[hybrid DFT (HSE06)] Rb₂Se₅(010) slab (No. 12), 21.2 Å film: ionization potential = 4.7 eV
[DFT (r2SCAN)] Ca3CrN3 (Cmcm), (001) surface, 7.5 Å film (remark: doubtful: the cells may be in different spin or electronic states, so their differences needn't come from the stated change): ionization potential = 3.2 eV
[hybrid DFT (HSE06)] CaCu₂MgP₂(112̄0) slab (No. 164), 3.9 Å film: ionization potential = 4.3 eV
[r²SCAN+D3(BJ)-ATM] CdI₆Sn₂ (No. 12), 2D slab, 2 layers: ionization potential = 5.8 eV
[DFT (r2SCAN)] AlO₄V(110) slab (No. 63), 4.5 Å film: ionization potential = 8.6 eV
[DFT (PBEsol)] Ba₂O₈Si₃(001) slab (No. 14), 13.9 Å film: ionization potential = 3.5 eV
[DFT (r2SCAN)] GaAl3As3Sb (P3m1), (11-20) surface, 4.1 Å film: ionization potential = 5.8 eV
[HSE06@PBE] BrCa₂N(112̄0) slab (No. 166), 5.5 Å film: ionization potential = 3.5 eV
[DFT (r2SCAN)] CrFrK₂O₄(100) slab (No. 121), 15.9 Å film: ionization potential = 2.7 eV
[HSE12+SOC] Al₃As₂InP₂(112̄0) slab (No. 160), 4.0 Å film: ionization potential = 6.4 eV
[DFT (LDA)] AlPSSi (No. 156), 2D slab, 3 layers (remark: doubtful): ionization potential = 6.3 eV
[PBEsol+D3(BJ)] As₂SeTe₂ (No. 166), 2D slab, 1 layer: ionization potential = 4.9 eV
[DFT (r2SCAN)] Br₂I₂In₂Sn(010) slab (No. 12), 10.8 Å film: ionization potential = 5.1 eV
[hybrid DFT (HSE06)] AlAsSZn(112̄0) slab (No. 160), 7.8 Å film: ionization potential = 6.2 eV
[hybrid DFT (HSE06)] Sc₂Te₃(010) slab (No. 11), 10.1 Å film: ionization potential = 5.7 eV
[hybrid DFT (HSE06)] GaInTe₃(001) slab (No. 14), 11.0 Å film: ionization potential = 5.6 eV